r2SCAN meta-GGA gives Ba₂RuO₆ (barium ruthenium oxide) [Cm, #8] a maximum local magnetic moment of 1.17 μB, a μ0M of 0.26 T, a modulus of the electron spin polarization P(EF) of 72 % and an energy of the lowest non-ferromagnetic order relative to the ferromagnetic state of 8 meV per magnetic atom. r2SCAN meta-GGA predicts that Y₂Cu₂O₅ (yttrium copper oxide) [I4₁/amd, #141] has a maximum local magnetic moment of 0.55 μB, a μ0M of 0.00 T and an energy of the lowest non-ferromagnetic order relative to the ferromagnetic state of -67 meV per magnetic atom. r2SCAN+U+rVV10 gives Sn₂VO₆ (tin vanadium oxide) [P2₁/c, #14] (remark: the magnetic order is undecided) a maximum local magnetic moment of 0.84 μB, a μ0M of 0.12 T and an energy of the lowest non-ferromagnetic order relative to the ferromagnetic state of 0.0 meV per magnetic atom. r2SCAN meta-GGA gives La9Cr2Ti4N18 [C2/m] (remark: the magnetic order is undecided) a maximum local magnetic moment of 0.26 μB, a μ0M of 0.02 T and a modulus of the electron spin polarization P(EF) of 76 %. r2SCAN meta-GGA predicts that Ir₂SiO₆ [P4₂22, #93] (remark: the magnetic order is undecided) has a maximum local magnetic moment of 0.16 μB, a μ0M of 0.03 T, a modulus of the electron spin polarization P(EF) of 13 % and an energy of the lowest non-ferromagnetic order relative to the ferromagnetic state of 1 meV per magnetic atom. r2SCAN meta-GGA gives CaSc5Mn3 [P1] a maximum local magnetic moment of 3.57 μB, a μ0M of 0.00 T, a modulus of the electron spin polarization P(EF) of 0.00 % and an energy of the lowest non-ferromagnetic order relative to the ferromagnetic state of -220 meV per magnetic atom. r2SCAN meta-GGA predicts that intermetallic Mn₆Co₃Sn₇ [R-3m, #166] has a maximum local magnetic moment of 3.60 μB, a μ0M of 0.00 T, a modulus of the electron spin polarization P(EF) of 2 % and an energy of the lowest non-ferromagnetic order relative to the ferromagnetic state of -47 meV per magnetic atom. r2SCAN meta-GGA predicts that BaTa3Zn5 [Pmma] (remark: the magnetic order is undecided) has a maximum local magnetic moment of 0.03 μB, a μ0M of 0.01 T and a modulus of the electron spin polarization P(EF) of 1 %.